{"compound": "solid Zr(C13H14)Br2 (C13H14 has SMILES CC(C)(c1ccc[cH-]1)c1ccc[cH-]1)", "system": "molecular solid, space group: P21/m, formula units per primitive cell: 2", "method": "r2SCAN+rVV10//rev-vdW-DF2", "remark": "the same calculation in rev-vdW-DF2 missed its lab check on differences between like compounds; melting and decomposition are ignored", "log₁₀[p_vap(25 °C)/Pa]": -6.2, "log₁₀[p_vap(150 °C)/Pa]": 0.1, "log₁₀[p_vap(200 °C)/Pa]": 1.7, "log₁₀[p_vap(250 °C)/Pa]": 3.0, "T_sub(P_vap = 1 Torr) [K]": 488}
{"compound": "solid Cu(C7H10)(tfac) (C7H10 has SMILES C=C(C)C#CCC)", "system": "molecular solid, space group: P-1, formula units per primitive cell: 2", "method": "r2SCAN-D4//rev-vdW-DF2", "remark": "the same calculation in rev-vdW-DF2 missed its lab check on differences between like compounds; melting and decomposition are ignored; this method overstates metal-organics' vapor pressures, on average over tenfold", "log₁₀[p_vap(25 °C)/Pa]": -1.6, "log₁₀[p_vap(50 °C)/Pa]": -0.1, "log₁₀[p_vap(100 °C)/Pa]": 2.3, "log₁₀[p_vap(150 °C)/Pa]": 4.2, "T_sub(P_vap = 1 Torr) [K]": 368}
{"compound": "solid CdCl2", "system": "layered structure, space group R-3m, 1 formula unit per primitive cell", "method": "r2SCAN+rVV10//rev-vdW-DF2", "remark": "the same calculation in rev-vdW-DF2 missed its lab check on differences between like compounds; melting and decomposition are ignored", "log₁₀[p_vap(25 °C)/Pa]": -19.8, "log₁₀[p_vap(400 °C)/Pa]": -1.2, "log₁₀[p_vap(450 °C)/Pa]": -0.2, "log₁₀[p_vap(500 °C)/Pa]": 0.6, "T_sub(P_vap = 1 Torr) [K]": 878}
{"compound": "solid Ga(C3H9Sb)Cl3 (C3H9Sb has SMILES [CH3][Sb]([CH3])[CH3])", "system": "molecular solid, orthorhombic Pnma, 4 formula units per unit cell", "method": "r2SCAN+rVV10//rev-vdW-DF2", "remark": "the same calculation in rev-vdW-DF2 missed its lab check on differences between like compounds; melting and decomposition are ignored; a very soft mode may overstate the entropy and pressure", "log₁₀[p_vap(25 °C)/Pa]": -4.4, "log₁₀[p_vap(100 °C)/Pa]": -0.2, "log₁₀[p_vap(150 °C)/Pa]": 1.8, "log₁₀[p_vap(200 °C)/Pa]": 3.4, "T_sub(P_vap = 1 Torr) [K]": 433}
{"compound": "Ga₂Br₆ as a crystalline solid", "system": "molecular solid, space group: P21/c, formula units per primitive cell: 2", "method": "r2SCAN-D4//rev-vdW-DF2", "remark": "the same calculation in rev-vdW-DF2 missed its lab check on differences between like compounds; melting and decomposition are ignored; a very soft mode may overstate the entropy and pressure", "log₁₀[p_vap(25 °C)/Pa]": 0.9, "log₁₀[p_vap(50 °C)/Pa]": 2.1, "log₁₀[p_vap(100 °C)/Pa]": 3.9, "log₁₀[p_vap(150 °C)/Pa]": 5.3, "T_sub(P_vap = 1 Torr) [K]": 324}
{"compound": "Mn(CO)₅I as a crystalline solid", "system": "molecular crystal, space group Cmcm, 2 formula units per primitive cell", "method": "r2SCAN+rVV10//rev-vdW-DF2", "remark": "the same calculation in rev-vdW-DF2 missed its lab check on differences between like compounds; melting and decomposition are ignored", "log₁₀[p_vap(-50 °C)/Pa]": -2.7, "log₁₀[p_vap(0 °C)/Pa]": 0.6, "log₁₀[p_vap(25 °C)/Pa]": 1.9, "log₁₀[p_vap(50 °C)/Pa]": 2.9, "T_sub(P_vap = 1 Torr) [K]": 304}
{"compound": "solid Hf(C9H27Si4)(NMe2)3 (C9H27Si4 has SMILES C[Si](C)(C)[Si-]([Si](C)(C)C)[Si](C)(C)C)", "system": "molecular solid, space group: R3c, formula units per primitive cell: 2", "method": "r2SCAN+rVV10//rev-vdW-DF2", "remark": "the same calculation in rev-vdW-DF2 missed its lab check on differences between like compounds; melting and decomposition are ignored", "log₁₀[p_vap(25 °C)/Pa]": -6.4, "log₁₀[p_vap(125 °C)/Pa]": -0.3, "log₁₀[p_vap(175 °C)/Pa]": 1.7, "log₁₀[p_vap(225 °C)/Pa]": 3.2, "T_sub(P_vap = 1 Torr) [K]": 462}
{"compound": "solid Ga2(C6H12NO)2(Me)4 (C6H12NO has SMILES CC([O-])=NC(C)(C)C)", "system": "molecular crystal, space group P-1, hypothetical packing copied from the Al analogue", "method": "PBE0-D4//rev-vdW-DF2", "remark": "the same calculation in rev-vdW-DF2 missed its lab check on differences between like compounds; melting and decomposition are ignored; this method overstates metal-organics' vapor pressures, on average over tenfold; a free molecule has an imaginary mode", "log₁₀[p_vap(-25 °C)/Pa]": 0.3, "log₁₀[p_vap(25 °C)/Pa]": 2.9, "log₁₀[p_vap(75 °C)/Pa]": 4.7, "T_sub(P_vap = 1 Torr) [K]": 282}
{"compound": "solid Cu(C5H2F7N2)2 (C5H2F7N2 has SMILES N=C(C(F)=C([NH-])C(F)(F)F)C(F)(F)F)", "system": "molecular solid, space group: P21/c, formula units per primitive cell: 2", "method": "rev-vdW-DF2", "remark": "this method missed its lab check on differences between like compounds; melting and decomposition are ignored; this method overstates metal-organics' vapor pressures, on average over tenfold; this functional's sublimation energies depend on the pseudopotentials", "log₁₀[p_vap(25 °C)/Pa]": -2.2, "log₁₀[p_vap(50 °C)/Pa]": -0.6, "log₁₀[p_vap(100 °C)/Pa]": 2.0, "log₁₀[p_vap(150 °C)/Pa]": 3.9, "T_sub(P_vap = 1 Torr) [K]": 377}
{"compound": "solid CH8BN (SMILES [BH3-][NH2+]C)", "system": "molecular solid, orthorhombic Pnma, 4 formula units per unit cell", "method": "r2SCAN+rVV10//rev-vdW-DF2", "remark": "the same calculation in rev-vdW-DF2 missed its lab check on differences between like compounds; melting and decomposition are ignored", "log₁₀[p_vap(25 °C)/Pa]": -1.1, "log₁₀[p_vap(50 °C)/Pa]": 0.1, "log₁₀[p_vap(100 °C)/Pa]": 1.9, "log₁₀[p_vap(150 °C)/Pa]": 3.4, "T_sub(P_vap = 1 Torr) [K]": 379}
{"compound": "solid Hf(C8H13O3)2(OiPr)2 (C8H13O3 has SMILES CC([O-])=CC(=O)OC(C)(C)C)", "system": "molecular solid, space group: C2/c, formula units per primitive cell: 2", "method": "rev-vdW-DF2", "remark": "this method missed its lab check on differences between like compounds; melting and decomposition are ignored; this method overstates metal-organics' vapor pressures, on average over tenfold; a very soft mode may overstate the entropy and pressure; this functional's sublimation energies depend on the pseudopotentials", "log₁₀[p_vap(25 °C)/Pa]": -4.6, "log₁₀[p_vap(100 °C)/Pa]": 0.3, "log₁₀[p_vap(150 °C)/Pa]": 2.5, "log₁₀[p_vap(200 °C)/Pa]": 4.3, "T_sub(P_vap = 1 Torr) [K]": 413}
{"compound": "SiF₄ as a crystalline solid", "system": "molecular crystal, I-43m, Z = 1 per primitive cell, hypothetical packing taken from the Ge analogue", "method": "r2SCAN+rVV10//rev-vdW-DF2", "remark": "the same calculation in rev-vdW-DF2 missed its lab check on differences between like compounds; melting and decomposition are ignored", "log₁₀[p_vap(-175 °C)/Pa]": -8.4, "log₁₀[p_vap(-125 °C)/Pa]": -1.2, "log₁₀[p_vap(-75 °C)/Pa]": 2.3, "log₁₀[p_vap(25 °C)/Pa]": 5.7, "T_sub(P_vap = 1 Torr) [K]": 195}
{"compound": "Ru(C₅H₅)(CO)₂Cl as a crystalline solid", "system": "molecular solid, space group: P21/c, formula units per primitive cell: 4", "method": "PBE0-D4//rev-vdW-DF2", "remark": "the same calculation in rev-vdW-DF2 missed its lab check on differences between like compounds; melting and decomposition are ignored; this method overstates metal-organics' vapor pressures, on average over tenfold", "log₁₀[p_vap(25 °C)/Pa]": -0.5, "log₁₀[p_vap(50 °C)/Pa]": 0.8, "log₁₀[p_vap(100 °C)/Pa]": 2.7, "log₁₀[p_vap(150 °C)/Pa]": 4.2, "T_sub(P_vap = 1 Torr) [K]": 356}
{"compound": "solid Sc(hfac)3", "system": "hypothetical molecular crystal isostructural with its molybdenum counterpart, space group P-3, 6 formula units per primitive cell", "method": "r2SCAN+rVV10//rev-vdW-DF2", "remark": "the same calculation in rev-vdW-DF2 missed its lab check on differences between like compounds; melting and decomposition are ignored; a very soft mode may overstate the entropy and pressure", "log₁₀[p_vap(0 °C)/Pa]": -7.2, "log₁₀[p_vap(25 °C)/Pa]": -4.7, "log₁₀[p_vap(50 °C)/Pa]": -2.6, "log₁₀[p_vap(100 °C)/Pa]": 0.7, "T_sub(P_vap = 1 Torr) [K]": 399}
{"compound": "solid Al2(OtBu)6", "system": "molecular crystal, space group P-1, 1 formula unit per primitive cell, hypothetical packing copied from the In analogue, an ordered model of a disordered crystal", "method": "rev-vdW-DF2", "remark": "this method missed its lab check on differences between like compounds; melting and decomposition are ignored; this method overstates metal-organics' vapor pressures, on average over tenfold; this functional's sublimation energies depend on the pseudopotentials", "log₁₀[p_vap(25 °C)/Pa]": -5.2, "log₁₀[p_vap(100 °C)/Pa]": -0.4, "log₁₀[p_vap(150 °C)/Pa]": 1.8, "log₁₀[p_vap(200 °C)/Pa]": 3.5, "T_sub(P_vap = 1 Torr) [K]": 432}
{"compound": "solid Cu(tfac)2", "system": "P-1 phase, molecular solid, 1 formula unit in each primitive cell", "method": "rev-vdW-DF2", "remark": "this method missed its lab check on differences between like compounds; melting and decomposition are ignored; this method overstates metal-organics' vapor pressures, on average over tenfold; a very soft mode may overstate the entropy and pressure; this functional's sublimation energies depend on the pseudopotentials", "log₁₀[p_vap(25 °C)/Pa]": -2.8, "log₁₀[p_vap(75 °C)/Pa]": 0.3, "log₁₀[p_vap(125 °C)/Pa]": 2.5, "log₁₀[p_vap(175 °C)/Pa]": 4.3, "T_sub(P_vap = 1 Torr) [K]": 388}
{"compound": "solid Hf(C8H13O3)4 (C8H13O3 has SMILES CC([O-])=CC(=O)OC(C)(C)C)", "system": "hypothetical molecular crystal isostructural with its zirconium counterpart, space group I41/a, 2 formula units per primitive cell", "method": "PBE0-D4//rev-vdW-DF2", "remark": "the same calculation in rev-vdW-DF2 missed its lab check on differences between like compounds; melting and decomposition are ignored; this method overstates metal-organics' vapor pressures, on average over tenfold; a very soft mode may overstate the entropy and pressure", "log₁₀[p_vap(25 °C)/Pa]": -6.4, "log₁₀[p_vap(200 °C)/Pa]": 4.0, "log₁₀[p_vap(250 °C)/Pa]": 5.6, "log₁₀[p_vap(300 °C)/Pa]": 7.0, "T_sub(P_vap = 1 Torr) [K]": 428}
{"compound": "solid Ga(CH5N)H3 (CH5N has SMILES CN)", "system": "molecular crystal, space group C2/c, 4 formula units per primitive cell", "method": "rev-vdW-DF2", "remark": "this method missed its lab check on differences between like compounds; melting and decomposition are ignored; this method overstates metal-organics' vapor pressures, on average over tenfold; this functional's sublimation energies depend on the pseudopotentials", "log₁₀[p_vap(0 °C)/Pa]": 0.4, "log₁₀[p_vap(25 °C)/Pa]": 1.6, "log₁₀[p_vap(50 °C)/Pa]": 2.6, "log₁₀[p_vap(100 °C)/Pa]": 4.2, "T_sub(P_vap = 1 Torr) [K]": 311}
{"compound": "solid Ni(C4H10O2PS2)2 (C4H10O2PS2 has SMILES CCOP(=S)([S-])OCC)", "system": "molecular solid, space group: P21/c, formula units per primitive cell: 2", "method": "r2SCAN+rVV10//rev-vdW-DF2", "remark": "the same calculation in rev-vdW-DF2 missed its lab check on differences between like compounds; melting and decomposition are ignored; a very soft mode may overstate the entropy and pressure", "log₁₀[p_vap(25 °C)/Pa]": -7.4, "log₁₀[p_vap(125 °C)/Pa]": -0.5, "log₁₀[p_vap(175 °C)/Pa]": 1.8, "log₁₀[p_vap(225 °C)/Pa]": 3.6, "T_sub(P_vap = 1 Torr) [K]": 456}
{"compound": "In₂I₆ as a crystalline solid", "system": "hypothetical molecular crystal isostructural with its gallium counterpart, space group P21/c, 2 formula units per primitive cell", "method": "PBE0-D4//rev-vdW-DF2", "remark": "the same calculation in rev-vdW-DF2 missed its lab check on differences between like compounds; melting and decomposition are ignored; the real compound may be bridged, and far less volatile", "log₁₀[p_vap(25 °C)/Pa]": -8.0, "log₁₀[p_vap(150 °C)/Pa]": -1.4, "log₁₀[p_vap(200 °C)/Pa]": 0.3, "log₁₀[p_vap(250 °C)/Pa]": 1.6, "T_sub(P_vap = 1 Torr) [K]": 543}
{"compound": "solid Zr(C7H7)(C5H4Me) (C7H7 has SMILES C1=CC=C[CH-]C=C1)", "system": "molecular solid, space group: P21/c, formula units per primitive cell: 4", "method": "r2SCAN-D4//rev-vdW-DF2", "remark": "the same calculation in rev-vdW-DF2 missed its lab check on differences between like compounds; melting and decomposition are ignored; this method overstates metal-organics' vapor pressures, on average over tenfold; a very soft mode may overstate the entropy and pressure", "log₁₀[p_vap(25 °C)/Pa]": 0.3, "log₁₀[p_vap(75 °C)/Pa]": 2.6, "log₁₀[p_vap(125 °C)/Pa]": 4.2, "log₁₀[p_vap(175 °C)/Pa]": 5.5, "T_sub(P_vap = 1 Torr) [K]": 337}
{"compound": "solid Al2(C12H18N2O2)(Me)4 (C12H18N2O2 has SMILES CC([O-])=CC(C)=NCCN=C(C)C=C(C)[O-])", "system": "P-1 phase, molecular solid, 1 formula unit in each primitive cell", "method": "r2SCAN-D4//rev-vdW-DF2", "remark": "the same calculation in rev-vdW-DF2 missed its lab check on differences between like compounds; melting and decomposition are ignored; this method overstates metal-organics' vapor pressures, on average over tenfold; a very soft mode may overstate the entropy and pressure", "log₁₀[p_vap(25 °C)/Pa]": -5.2, "log₁₀[p_vap(125 °C)/Pa]": 1.2, "log₁₀[p_vap(175 °C)/Pa]": 3.3, "log₁₀[p_vap(225 °C)/Pa]": 5.0, "T_sub(P_vap = 1 Torr) [K]": 419}
{"compound": "solid Ga(acac)(Me)2", "system": "hypothetical molecular crystal isostructural with its indium counterpart, space group P-1, 2 formula units per primitive cell", "method": "PBE0-D4//rev-vdW-DF2", "remark": "the same calculation in rev-vdW-DF2 missed its lab check on differences between like compounds; melting and decomposition are ignored; this method overstates metal-organics' vapor pressures, on average over tenfold", "log₁₀[p_vap(-50 °C)/Pa]": -1.0, "log₁₀[p_vap(0 °C)/Pa]": 2.2, "log₁₀[p_vap(25 °C)/Pa]": 3.4, "log₁₀[p_vap(50 °C)/Pa]": 4.4, "T_sub(P_vap = 1 Torr) [K]": 271}
{"compound": "solid Zn(tBu)2", "system": "molecular crystal, space group Pnma, 4 formula units per primitive cell", "method": "rev-vdW-DF2", "remark": "this method missed its lab check on differences between like compounds; melting and decomposition are ignored; this method overstates metal-organics' vapor pressures, on average over tenfold; a very soft mode may overstate the entropy and pressure; this functional's sublimation energies depend on the pseudopotentials", "log₁₀[p_vap(-25 °C)/Pa]": 0.1, "log₁₀[p_vap(25 °C)/Pa]": 2.7, "log₁₀[p_vap(75 °C)/Pa]": 4.4, "T_sub(P_vap = 1 Torr) [K]": 286}